First-principles data

Sr2Mg2SiGe (P4mm), neutral magnesium on the germanium site (Mg_Ge), 24-site supercell by r2SCAN+SOC -> density of states within about 0.4 eV of the Fermi level 0.234 states/eV per atom
BaPdBiSb (P21/m) by DFT (PBEsol) -> density of states within about 0.4 eV of the Fermi level 0.414 states/eV per atom